DFT results

With HSEsol, we obtain for InSbS4 (space group P2/m) a net magnetic moment μ of 0.00 μ_B/atom.